First-principles data

1. Y6SiAs2Se3 (space group C2/m): r2SCAN CIELAB lightness L* 59, CIELAB red-green coordinate a* 1, b* -3, chroma (C*_ab) 3
2. RhPd3B2 (space group C2/m): r2SCAN CIELAB lightness L* 76, CIELAB red-green coordinate a* 1, b* 4, chroma (C*_ab) 4
3. Ta3CrAl2C2 (space group P3m1): r2SCAN CIELAB lightness L* 75, CIELAB red-green coordinate a* 2, b* 5, chroma (C*_ab) 5
4. TaFeRuPt (space group Pmmm): r2SCAN CIELAB lightness L* 82, CIELAB red-green coordinate a* -1, b* -2, chroma (C*_ab) 3
5. ScAuZn2 (space group Fm-3m): r2SCAN CIELAB lightness L* 77, CIELAB red-green coordinate a* 1, b* 16, chroma (C*_ab) 16
6. BaPd2Zn (space group Pmmn): r2SCAN CIELAB lightness L* 75, CIELAB red-green coordinate a* 3, b* 7, chroma (C*_ab) 8
7. Eu2AsI (space group R-3m): r2SCAN+rVV10 CIELAB lightness L* 56, CIELAB red-green coordinate a* 0.00, b* -2, chroma (C*_ab) 2
8. PdIn4Ga (space group I41/amd): r2SCAN CIELAB lightness L* 90, CIELAB red-green coordinate a* 0.00, b* -2, chroma (C*_ab) 2
9. ScMn2Si2 (space group I4/mmm): r2SCAN CIELAB lightness L* 76, CIELAB red-green coordinate a* 4, b* 0.00, chroma (C*_ab) 4
10. Sc3NiPt2 (space group P-3m1): r2SCAN CIELAB lightness L* 70, CIELAB red-green coordinate a* 7, b* 20, chroma (C*_ab) 21
11. Ca2C2I (space group P-1): r2SCAN CIELAB lightness L* 40, CIELAB red-green coordinate a* 1, b* -2, chroma (C*_ab) 2
12. La2IrSi (space group P21/m): r2SCAN CIELAB lightness L* 74, CIELAB red-green coordinate a* -1, b* 2, chroma (C*_ab) 2
13. FeCoPd4 (space group P4/mmm): r2SCAN CIELAB lightness L* 85, CIELAB red-green coordinate a* -1, b* 4, chroma (C*_ab) 4
14. AlGe (space group Cmc21): r2SCAN CIELAB lightness L* 73, CIELAB red-green coordinate a* 7, b* -2, chroma (C*_ab) 7
15. La3Ni2Zn2 (space group C2/m): r2SCAN CIELAB lightness L* 80, CIELAB red-green coordinate a* 2, b* 1, chroma (C*_ab) 2
16. CuAg2Zn5 (space group I4/mmm): r2SCAN CIELAB lightness L* 85, CIELAB red-green coordinate a* 3, b* 1, chroma (C*_ab) 3
17. TbAl2Ge2 (space group P-3m1): r2SCAN CIELAB lightness L* 72, CIELAB red-green coordinate a* 0.00, b* -2, chroma (C*_ab) 2
18. B2 LuAu: r2SCAN CIELAB lightness L* 73, CIELAB red-green coordinate a* 14, b* 18, chroma (C*_ab) 22
19. La3Ag6In5 (space group Immm): r2SCAN CIELAB lightness L* 80, CIELAB red-green coordinate a* -2, b* 5, chroma (C*_ab) 5
20. Zr6IrAs2 (space group P-62m): r2SCAN CIELAB lightness L* 79, CIELAB red-green coordinate a* 0.00, b* 3, chroma (C*_ab) 3
21. Y2RuPtAl4 (space group Amm2): r2SCAN CIELAB lightness L* 77, CIELAB red-green coordinate a* 1, b* 3, chroma (C*_ab) 3
22. Zn5Ga6 (space group C2/m): r2SCAN CIELAB lightness L* 91, CIELAB red-green coordinate a* 0.00, b* -1, chroma (C*_ab) 1
23. Pd2Pt5Bi (space group Pbam): r2SCAN CIELAB lightness L* 84, CIELAB red-green coordinate a* 0.00, b* 3, chroma (C*_ab) 4
24. SrRhSn2 (space group Cmcm): r2SCAN CIELAB lightness L* 69, CIELAB red-green coordinate a* 1, b* -1, chroma (C*_ab) 1